crystal  space group  functional  result
MgCuGa  P-62m  PBEsol  formation energy -0.2 eV per atom
In5GaAs2Bi4  C2  WC  calculated E_g 0.0 eV